First-principles data

| Compound | Symmetry | System | Method | Remark | Result |
|---|---|---|---|---|---|
| ordered AlSb0.75As0.25 | P-43m | carbon interstitial (C_{i}), an ordered alloy | HSE06 | a lower state may be missing; this method missed its lab check on levels | ZPL position for hole capture by a center of charge -1 0.85 eV; d_FC (hole capture, initial charge state -1) 0.74 eV |
| rhombohedral LaAlO3 | R-3c | Pd on La's site | DD-RSH-CAM | - | ZPL position for electron capture by a center of charge -1 3.32 eV; E_rel (e⁻ capture at q = -1) 1.54 eV; mean phonon energy of the q → q − 1 electron-capture transition with q = -1 61 meV; classical barrier height E_b for radiationless electron capture at defect charge -1 0.51 eV; photoluminescence peak energy for radiative recombination of a conduction-band electron with the defect in charge state -1 1.78 eV; emission FWHM at 300 K for electron capture in charge state -1 0.79 eV |
| ordered Hf0.5Zr0.5O2 | P2_1 | palladium-on-zirconium substitution (Pd_{Zr}), an ordered alloy | HSE06 | - | ZPL position for electron capture by a center of charge -1 3.00 eV; E_rel (e⁻ capture at q = -1) 1.19 eV; mean phonon energy of the q → q − 1 electron-capture transition with q = -1 59 meV; lower bound on the Huang–Rhys factor S for electron capture in charge state -1 19.9; classical barrier height E_b for radiationless electron capture at defect charge -1 0.70 eV; photoluminescence peak energy for radiative recombination of a conduction-band electron with the defect in charge state -1 1.82 eV |
| ordered Mg0.75Cd0.25Te | P-43m | gallium-on-cadmium substitution (Ga_{Cd}), an ordered alloy | DD-RSH-CAM | a charge may not be stable; this method missed its lab check on levels | ZPL position for hole capture by a center of charge 0 2.50 eV; d_FC (hole capture, initial charge state 0) 0.52 eV; mean energy of the phonons coupled to hole capture by a centre of charge 0 19 meV; lower bound on the HR factor for hole capture at charge 0 27.1; classical activation barrier to radiationless hole capture at a centre of charge 0 1.89 eV; PL peak position for radiative hole capture by the 0 charge state 1.98 eV |
| rhombohedral BaTiO3 | R3m | W on Ti's site | HSE06 | - | ZPL position for hole capture by a center of charge +1 3.31 eV; d_FC (hole capture, initial charge state +1) 1.11 eV; mean energy of the phonons coupled to hole capture by a centre of charge +1 80 meV; lower bound on the HR factor for hole capture at charge +1 13.9; classical activation barrier to radiationless hole capture at a centre of charge +1 1.09 eV; PL peak position for radiative hole capture by the +1 charge state 2.20 eV |
| BiSbTe3 | P2/m | rhenium-on-bismuth substitution (Re_{Bi}), an ordered alloy | r2SCAN+rVV10 with HSE06 band edges | an unsure finite-size correction; a charge may not be stable; this method missed its lab check on levels | ZPL position for hole capture by a center of charge 0 0.44 eV; d_FC (hole capture, initial charge state 0) 0.08 eV; emission bandwidth at 300 K for hole capture by a center of charge 0 0.15 eV |
| InAl3P4 | P-43m | Ni on In's site, an ordered alloy | r2SCAN with HSE06 band edges | this method missed its lab check on levels | ZPL position for electron capture by a center of charge 0 1.39 eV; E_rel (e⁻ capture at q = 0) 0.21 eV; mean phonon energy of the q → q − 1 electron-capture transition with q = 0 39 meV; lower bound on the Huang–Rhys factor S for electron capture in charge state 0 5.6; classical barrier height E_b for radiationless electron capture at defect charge 0 1.62 eV; emission FWHM at 300 K for electron capture in charge state 0 0.27 eV |
| alpha-calcium fluoride | - | rhodium-on-calcium substitution (Rh_{Ca}) | r2SCAN with HSE06 band edges | - | ZPL position for hole capture by a center of charge -1 6.37 eV; d_FC (hole capture, initial charge state -1) 1.77 eV; mean energy of the phonons coupled to hole capture by a centre of charge -1 39 meV; lower bound on the HR factor for hole capture at charge -1 45.3; classical activation barrier to radiationless hole capture at a centre of charge -1 3.00 eV; emission bandwidth at 300 K for hole capture by a center of charge -1 0.77 eV |
| zinc-blende CdTe | F-43m | Re on Cd's site | HSE06 | a charge may not be stable | ZPL position for electron capture by a center of charge +2 1.36 eV; E_rel (e⁻ capture at q = +2) 0.18 eV; mean phonon energy of the q → q − 1 electron-capture transition with q = +2 16 meV; lower bound on the Huang–Rhys factor S for electron capture in charge state +2 10.9; classical barrier height E_b for radiationless electron capture at defect charge +2 1.99 eV; photoluminescence peak energy for radiative recombination of a conduction-band electron with the defect in charge state +2 1.19 eV |
| ordered Ga0.5Al0.5Sb | P-4m2 | titanium-on-aluminum substitution (Ti_{Al}), an ordered alloy | HSE06 | this method missed its lab check on levels | ZPL position for hole capture by a center of charge -1 0.73 eV; d_FC (hole capture, initial charge state -1) 0.06 eV; PL peak position for radiative hole capture by the -1 charge state 0.67 eV; emission bandwidth at 300 K for hole capture by a center of charge -1 0.13 eV |
| YAl3N4 | Cm | interstitial Ru, an ordered alloy | r2SCAN with HSE06 band edges | a lower state may be missing; the guest may have taken a host atom's site | ZPL position for electron capture by a center of charge +2 1.87 eV; E_rel (e⁻ capture at q = +2) 0.82 eV; mean phonon energy of the q → q − 1 electron-capture transition with q = +2 54 meV; lower bound on the Huang–Rhys factor S for electron capture in charge state +2 15.3; classical barrier height E_b for radiationless electron capture at defect charge +2 0.34 eV; emission FWHM at 300 K for electron capture in charge state +2 0.56 eV |
| 2H-molybdenum ditelluride | - | bismuth-on-molybdenum substitution (Bi_{Mo}) | r2SCAN+rVV10 with HSE06 band edges | a charge may not be stable; this method missed its lab check on levels | ZPL position for hole capture by a center of charge -1 0.60 eV; d_FC (hole capture, initial charge state -1) 0.12 eV; mean energy of the phonons coupled to hole capture by a centre of charge -1 12 meV; lower bound on the HR factor for hole capture at charge -1 10.5; classical activation barrier to radiationless hole capture at a centre of charge -1 0.48 eV; emission bandwidth at 300 K for hole capture by a center of charge -1 0.19 eV |
| ordered Ga0.25Al0.75P | P-43m | strontium-on-gallium substitution (Sr_{Ga}), an ordered alloy | HSE06 | not checked against measurements | ZPL position for electron capture by a center of charge 0 1.65 eV; E_rel (e⁻ capture at q = 0) 0.23 eV; mean phonon energy of the q → q − 1 electron-capture transition with q = 0 35 meV; classical barrier height E_b for radiationless electron capture at defect charge 0 2.17 eV; photoluminescence peak energy for radiative recombination of a conduction-band electron with the defect in charge state 0 1.42 eV; emission FWHM at 300 K for electron capture in charge state 0 0.28 eV |
| ordered GeSe0.75S0.25 | P-1 | silicon-on-selenium substitution (Si_{Se}), an ordered alloy, on the 2i site with 3 Ge neighbours at a mean 2.57 Å | r2SCAN+rVV10 with HSE06 band edges | - | ZPL position for electron capture by a center of charge +2 0.85 eV |
| B-niobium pentoxide | C2/c | rhenium-on-niobium substitution (Re_{Nb}) | HSE06 | - | ZPL position for hole capture by a center of charge +1 2.61 eV; d_FC (hole capture, initial charge state +1) 1.11 eV; mean energy of the phonons coupled to hole capture by a centre of charge +1 85 meV; lower bound on the HR factor for hole capture at charge +1 13.1; classical activation barrier to radiationless hole capture at a centre of charge +1 0.51 eV; PL peak position for radiative hole capture by the +1 charge state 1.50 eV |
| α-quartz germanium dioxide | - | platinum interstitial (Pt_{i}) | HSE06 | a lower state may be missing; this method missed its lab check on levels | ZPL position for hole capture by a center of charge +1 2.87 eV; d_FC (hole capture, initial charge state +1) 1.73 eV; mean energy of the phonons coupled to hole capture by a centre of charge +1 41 meV; lower bound on the HR factor for hole capture at charge +1 41.9; classical activation barrier to radiationless hole capture at a centre of charge +1 0.19 eV; PL peak position for radiative hole capture by the +1 charge state 1.14 eV |